Relaxed structures from a DFT study of a C vacancy near the interface of SiO2 on 4H-SiC(1-100)

They can include metastable forms and reference structures, such as a clean host or a free molecule. Learned potentials proposed many of the starting structures, and made any amorphous part.

A periodic cell (C159H8O138Si224, charge +1, net moment 1 μB), relaxed in HSE06:
529
Lattice="12.3112 10.0772 0 -12.3112 10.0772 0 -0.1149 0.7693 25.09" pbc="T T T"
Si -4.681 5.166 0.196
Si 4.531 5.279 0.182
C -4.541 7.071 0.21
C 7.769 7.073 0.206
C -7.696 7.192 0.163
C 4.614 7.192 0.166
H -9.267 10.03 0.186
H 3.046 10.025 0.186
Si -4.686 15.246 0.189
Si 4.537 15.356 0.179
C 1.498 17.261 0.248
Si 1.486 5.293 0.329
C 1.499 7.182 0.255
Si 1.489 15.372 0.319
Si -1.556 5.144 0.367
C -1.564 7.036 0.379
Si -1.557 15.222 0.356
C -1.564 17.114 0.373
Si 3.033 2.786 1.131
C -3.154 4.541 1.143
Si -9.246 7.763 1.135
Si -6.139 7.77 1.062
Si 3.065 7.76 1.14
Si 6.172 7.771 1.062
Si -6.21 12.769 1.147
Si 3.036 12.862 1.127
C -3.156 14.618 1.13
C -6.232 14.654 1.06
C 6.081 14.654 1.063
Si -0.009 2.649 1.172
Si -3.12 2.697 1.241
C -0.005 4.535 1.19
C 3.042 4.678 1.198
Si -3.091 7.754 1.21
Si -0.024 7.758 1.193
Si 9.22 7.758 1.204
C -9.26 9.631 1.209
C -0.069 9.636 1.207
C 3.052 9.629 1.21
C -6.137 9.654 1.174
C -3.113 9.651 1.194
C 6.175 9.654 1.175
C 9.199 9.653 1.195
Si -0.008 12.724 1.163
Si -3.121 12.773 1.232
Si 6.104 12.769 1.15
C -0.003 14.611 1.175
C 3.044 14.755 1.189
Si -0.024 17.838 1.186
C -0.069 19.716 1.207
C 1.536 2.087 2.041
Si -10.805 10.272 2.05
Si -7.711 10.281 2.03
Si 1.507 10.269 2.047
Si 4.601 10.28 2.031
C -7.754 12.179 2.014
C 1.536 12.163 2.034
C 4.557 12.179 2.013
C -1.561 2.08 2.084
Si -4.64 10.266 2.098
Si -1.582 10.261 2.101
Si 7.672 10.267 2.1
Si 10.73 10.264 2.104
C -4.672 12.162 2.075
C -1.562 12.155 2.074
C 7.64 12.163 2.08
Si -6.194 5.217 2.88
Si -3.125 5.211 2.924
Si 6.113 5.218 2.875
C -6.157 7.116 2.862
C 3.062 7.138 2.93
C 6.155 7.117 2.862
Si -3.128 15.29 2.907
Si -0.019 15.278 2.939
Si 3.056 15.33 2.946
C -0.019 17.178 2.946
C 3.061 17.216 2.925
Si -0.022 5.2 2.958
Si 3.052 5.251 2.958
C -3.098 7.106 2.96
C -0.019 7.1 2.953
C -3.098 17.184 2.954
Si -1.564 2.703 3.841
Si 1.519 2.707 3.821
C -4.662 4.594 3.809
C -1.578 4.591 3.825
C 4.594 4.601 3.815
Si -4.642 7.734 3.816
Si -1.558 7.729 3.841
Si 1.52 7.746 3.829
Si 7.67 7.737 3.813
Si -7.701 7.753 3.786
Si 4.611 7.752 3.788
C -10.805 9.635 3.829
C -7.71 9.641 3.812
C 1.507 9.634 3.827
C 4.602 9.641 3.813
Si -7.735 12.787 3.802
Si -4.656 12.783 3.828
Si -1.564 12.778 3.826
Si 1.522 12.783 3.81
Si 4.577 12.787 3.8
Si 7.657 12.783 3.836
C -4.662 14.671 3.797
C -1.579 14.665 3.799
C 1.52 14.673 3.832
C 4.59 14.678 3.811
Si -1.557 17.811 3.83
Si 1.519 17.826 3.822
C 1.518 4.596 3.851
C -4.637 9.623 3.854
C -1.57 9.619 3.858
C 7.675 9.623 3.856
C 10.742 9.62 3.861
Si -0.025 0.184 4.724
C -0.024 2.08 4.716
Si -9.258 10.262 4.701
Si -6.181 10.265 4.71
Si -3.102 10.256 4.731
Si -0.026 10.258 4.717
Si 3.053 10.261 4.699
Si 6.13 10.265 4.711
Si 9.21 10.258 4.737
C -9.261 12.158 4.704
C -6.191 12.159 4.695
C -3.104 12.154 4.713
C -0.025 12.155 4.702
C 3.048 12.158 4.7
C 6.116 12.158 4.695
C 9.205 12.155 4.723
Si -4.649 5.227 5.588
Si -1.571 5.225 5.599
Si 1.51 5.227 5.621
Si 4.595 5.229 5.589
C -7.711 7.125 5.576
C -4.641 7.12 5.594
C -1.561 7.117 5.615
C 1.516 7.123 5.614
C 4.606 7.124 5.579
C 7.675 7.117 5.594
Si -4.657 15.307 5.57
Si -1.569 15.303 5.558
Si 1.522 15.307 5.593
Si 4.593 15.306 5.584
C -1.56 17.188 5.604
C 1.513 17.197 5.608
C -3.099 14.665 6.446
C -0.037 14.664 6.446
Si -0.032 2.707 6.485
C -3.105 4.596 6.484
C -0.04 4.597 6.5
C 3.06 4.597 6.498
Si -9.251 7.745 6.481
Si -6.175 7.747 6.473
Si -3.101 7.744 6.49
Si -0.028 7.742 6.503
Si 3.064 7.743 6.484
Si 6.14 7.747 6.475
C -9.262 9.631 6.481
C -6.176 9.635 6.483
C -3.094 9.638 6.505
C -0.028 9.636 6.497
C 3.05 9.632 6.48
C 6.136 9.632 6.484
C 9.219 9.626 6.51
Si -9.266 12.783 6.471
Si -6.184 12.781 6.458
Si -3.107 12.778 6.474
Si -0.023 12.779 6.462
Si 3.047 12.782 6.466
Si 6.127 12.782 6.458
Si 9.212 12.782 6.493
C -6.175 14.67 6.472
C 3.048 14.674 6.494
C 6.12 14.67 6.466
Si -3.093 17.819 6.482
Si -0.033 17.819 6.492
C -0.028 19.702 6.502
C -7.718 12.156 7.325
C 4.588 12.156 7.324
C -1.558 2.085 7.398
C 1.5 2.079 7.357
Si -10.802 10.261 7.375
Si -7.72 10.261 7.352
Si -4.638 10.266 7.369
Si -1.557 10.261 7.392
Si 1.511 10.263 7.371
Si 4.592 10.261 7.352
Si 7.675 10.263 7.371
Si 10.755 10.264 7.4
C -4.639 12.162 7.354
C -1.558 12.185 7.391
C 1.495 12.16 7.353
C 7.666 12.156 7.352
C -6.167 7.122 8.243
C 6.157 7.116 8.246
Si -6.16 15.307 8.236
Si -3.082 15.311 8.187
Si -0.062 15.3 8.188
Si 6.116 15.306 8.23
Si -3.104 5.231 8.26
Si -0.047 5.228 8.28
Si 3.064 5.226 8.281
C -3.1 7.127 8.267
C -0.036 7.124 8.288
C 3.067 7.122 8.272
Si 3.036 15.306 8.274
C -3.077 17.182 8.273
C -0.054 17.178 8.289
C 3.055 17.195 8.269
Si 1.489 2.7 9.123
C -4.661 4.598 9.092
C 1.496 4.591 9.146
Si -7.69 7.734 9.14
Si 4.627 7.733 9.143
Si -4.635 7.754 9.149
C -7.714 9.618 9.117
C -4.624 9.648 9.143
C 4.599 9.617 9.118
C 7.689 9.628 9.141
Si -7.714 12.783 9.075
Si -4.644 12.789 9.119
Si 1.488 12.777 9.116
Si 4.591 12.783 9.073
Si 7.664 12.787 9.117
C -4.582 14.673 9.116
C 1.427 14.663 9.149
Si -1.557 2.716 9.184
C -1.584 4.609 9.208
C 4.632 4.596 9.165
Si -1.581 7.749 9.182
Si 1.515 7.746 9.152
Si 7.68 7.744 9.158
C -10.814 9.623 9.153
C 1.5 9.64 9.153
C 10.76 9.63 9.181
C -1.554 9.651 9.174
Si -1.554 12.73 9.177
C 4.59 14.673 9.162
Si -1.575 17.821 9.202
Si 1.512 17.814 9.157
C -9.256 12.125 9.905
C 3.047 12.129 9.904
C 6.109 12.148 9.948
C -6.194 12.152 9.949
Si -9.251 10.227 10.004
Si 3.063 10.23 10.005
Si -6.183 10.267 9.988
Si -3.09 10.282 10.048
Si 6.132 10.264 9.987
Si 9.219 10.278 10.045
C -3.106 12.205 10.036
C 9.197 12.16 10.015
C -0.012 2.099 10.104
Si -0.023 10.271 10.084
C -0.018 12.212 10.11
Si -0.021 20.35 10.087
Si -4.666 5.238 10.837
Si 1.48 5.238 10.912
C -7.646 7.116 10.922
C -4.631 7.14 10.929
C 1.518 7.131 10.927
C 4.669 7.116 10.926
C 7.687 7.139 10.938
Si -4.639 15.321 10.878
Si 1.463 15.319 10.926
C 1.514 17.204 10.931
Si 4.65 5.222 10.975
Si -1.597 5.261 11.013
C -1.602 7.159 10.986
Si 4.642 15.3 10.973
C -1.598 17.226 11.013
Si -1.621 15.347 11.223
Si -9.277 12.779 11.603
Si 3.034 12.78 11.603
C 3.033 4.591 11.73
Si -6.246 12.753 11.702
Si 6.068 12.757 11.7
C 3.022 14.669 11.731
C -3.195 4.57 11.774
Si 3.111 7.698 11.767
Si -6.136 7.808 11.825
Si -0.031 7.765 11.803
Si 6.175 7.809 11.829
C -9.238 9.57 11.785
C 3.076 9.571 11.784
C -6.175 9.681 11.751
C -3.089 9.711 11.83
C 6.141 9.681 11.751
C 9.223 9.705 11.834
Si -3.101 12.787 11.835
Si 9.209 12.768 11.786
C -6.107 14.626 11.845
C 6.203 14.63 11.843
Si -0.02 17.848 11.822
Si 3.114 17.777 11.768
Si -0.013 2.757 11.92
C -0.049 4.654 11.919
Si -3.14 7.826 11.865
C -0.017 9.637 11.877
Si -0.01 12.838 11.949
C -3.216 14.666 11.912
Si -3.142 17.913 11.88
C -0.019 19.708 11.884
C -0.022 14.729 11.99
C 1.615 2.054 12.648
Si -7.721 10.284 12.642
Si 4.594 10.283 12.639
C 1.618 12.128 12.649
C -7.798 12.173 12.58
C -4.718 12.198 12.635
C 4.514 12.171 12.574
C 7.602 12.205 12.625
C -1.576 2.094 12.708
Si -10.74 10.227 12.687
Si 1.577 10.223 12.689
Si -4.669 10.335 12.663
Si 7.647 10.34 12.664
C -1.571 12.168 12.725
Si -1.548 10.295 12.793
Si 10.762 10.301 12.794
O -3.621 4.949 13.125
O 3.278 6.926 13.217
O -3.689 15.016 13.245
O 3.29 17.003 13.216
O -0.083 7.106 13.301
O -0.048 17.191 13.322
Si 2.978 5.338 13.435
Si 2.999 15.416 13.444
O -5.923 7.509 13.451
O 6.386 7.505 13.453
O -3.34 7.578 13.492
Si -5.229 14.506 13.546
Si 7.152 14.53 13.509
O -3.342 17.65 13.502
Si 0.071 5.511 13.609
H -1.644 2.486 13.731
Si 0.115 15.606 13.667
H -1.629 12.548 13.754
O 2.123 2.522 13.929
O 2.127 12.616 13.922
O -5.055 12.889 13.872
O 7.31 12.918 13.86
H -7.68 9.831 14.046
H 4.633 9.834 14.044
Si -8.551 12.859 14.12
Si 3.77 12.856 14.111
O 1.554 5.253 14.175
O -10.58 9.717 14.214
O -4.703 9.73 14.175
O 1.738 9.716 14.215
O 7.605 9.731 14.174
O 1.596 15.345 14.229
O 3.982 4.405 14.308
Si -4.653 8.104 14.328
Si 7.652 8.106 14.331
O 4.021 14.479 14.295
O -1.486 9.828 14.358
O 10.815 9.836 14.363
O -5.668 5.128 14.847
O -0.929 5.091 14.801
O -0.905 15.201 14.842
O -5.792 15.17 14.86
O -8.098 12.182 15.486
O 4.194 12.165 15.478
O 2.804 7.75 15.747
Si 1.772 9.007 15.667
O 2.783 17.823 15.743
Si 1.757 19.083 15.663
O -4.647 7.834 15.919
O 7.644 7.833 15.92
Si -1.118 9.423 15.892
Si -1.135 19.496 15.894
O 0.244 8.539 15.956
O 0.229 18.614 15.953
O -1.295 3.096 16.447
Si -0.981 4.681 16.367
O -7.243 6.415 16.438
Si -0.956 14.778 16.405
Si -6.224 15.235 16.409
Si 6.106 15.248 16.368
O 5.079 6.42 16.516
O -1.277 13.195 16.466
O -2.348 8.693 16.605
O -2.365 18.752 16.599
O -10.031 10.102 16.744
O 2.294 10.107 16.747
Si -8.329 7.529 16.827
O -0.789 10.717 16.777
O 11.497 10.699 16.802
Si 3.983 7.539 16.854
Si -8.121 12.919 16.93
Si 4.207 12.92 16.912
O 5.493 13.867 16.937
O -6.841 13.873 17.021
O 2.938 3.849 17.091
O 0.442 4.927 17.137
O -2.194 5.445 17.088
O -7.692 9.027 17.083
O 4.627 9.033 17.106
O 2.966 13.935 17.101
O -2.156 15.546 17.139
Si -3.798 8.362 17.238
Si 8.495 8.358 17.237
O 0.472 15.016 17.16
O -4.848 15.324 17.192
O -4.895 5.288 17.252
Si -0.627 2.039 17.472
Si -0.604 12.122 17.473
O 0.921 2.424 17.717
Si -8.725 10.147 17.715
Si 3.595 10.16 17.724
O 0.944 12.508 17.718
Si 1.521 3.924 17.841
O -8.141 11.643 17.928
O 4.193 11.654 17.923
Si 1.549 14.005 17.852
Si -3.52 5.537 18.008
O -4.529 9.642 17.965
O 7.775 9.644 17.964
Si -3.517 15.61 18.009
O 3.23 7.133 18.232
O 3.261 17.182 18.217
O -3.631 7.147 18.331
O -3.669 17.217 18.329
O -1.289 2.152 18.931
O -1.269 12.216 18.932
O -3.448 4.371 19.149
O -9.123 9.593 19.184
O 3.188 9.62 19.196
O -3.461 14.448 19.151
O 1.802 4.332 19.375
O 1.825 14.404 19.388
Si -4.303 10.209 19.504
Si 8.008 10.21 19.503
Si -8.977 8.018 19.556
Si 3.324 8.043 19.57
O -2.734 9.795 19.643
O 9.577 9.79 19.636
O -4.435 11.867 19.788
O 7.88 11.869 19.785
O -7.502 7.774 20.156
O 4.803 7.789 20.156
Si -3.771 13.332 20.318
Si 8.544 13.335 20.316
O -0.621 8.179 20.374
O -0.618 18.252 20.366
Si -1.043 2.177 20.532
O 2.076 7.649 20.484
O -5.312 9.319 20.466
O 7.001 9.322 20.469
Si -1.038 12.252 20.534
O 2.08 17.699 20.463
Si -1.649 9.389 20.764
Si -1.646 19.463 20.755
Si 1.201 4.348 20.875
Si 1.208 14.422 20.88
O 0.184 3.101 21.015
O 11.519 10.737 21.048
O 0.19 13.176 21.017
O -2.419 2.808 21.094
O 0.401 5.754 21.058
Si 0.61 7.362 21.084
Si -6.21 8.074 21.07
Si 6.099 8.078 21.07
O -0.794 10.738 21.061
O -2.416 12.888 21.086
O 0.402 15.825 21.06
Si 0.614 17.432 21.074
O 6.92 6.686 21.248
O -5.384 6.686 21.254
O -4.541 14.266 21.44
O 7.772 14.268 21.437
O 2.425 4.151 21.954
O -2.639 8.982 21.967
O 9.678 8.981 21.96
O 2.434 14.222 21.955
Si -4.519 5.652 22.17
Si -4.525 15.731 22.165
O -3.081 6.431 22.365
O -3.087 16.51 22.36
O -6.825 8.358 22.531
O 5.487 8.357 22.534
O 0.625 7.895 22.596
O 0.634 17.978 22.583
Si -2.941 7.892 23.084
O -9.372 8.98 23.137
O 2.938 8.975 23.14
Si -2.941 17.971 23.078
Si 2.739 4.51 23.5
Si 2.748 14.586 23.498
Si -7.834 8.937 23.623
Si 4.477 8.935 23.626
O -4.999 5.472 23.724
Si 1.41 8.792 23.662
O -11.545 10.304 23.703
O 0.768 10.301 23.704
O -5.007 15.553 23.718
Si 1.41 18.874 23.655
O 4.087 5.421 23.766
O -7.341 10.498 23.759
O 4.971 10.497 23.761
O 4.097 15.495 23.764
O 1.457 5.42 23.925
O -4.31 8.24 23.93
O 8.002 8.243 23.926
O -1.815 10.945 23.914
O 10.496 10.949 23.914
O -4.661 10.976 23.88
O 7.651 10.98 23.882
O 1.466 15.5 23.915
H -1.619 5.496 24.047
H -1.621 15.576 24.035
O -1.668 8.114 24.067
O -1.666 18.191 24.06
Si -0.326 1.039 24.58
O 2.86 3.267 24.578
Si -0.326 11.112 24.579
Si -6.135 11.196 24.57
Si 6.177 11.196 24.572
Si -3.239 11.282 24.617
Si 9.073 11.287 24.62
O 2.863 13.342 24.575
O -0.089 2.655 24.786
O -0.088 12.728 24.779
O -6.347 12.802 24.763
O 5.964 12.803 24.765
O -3.228 12.902 24.826
O 9.085 12.906 24.833
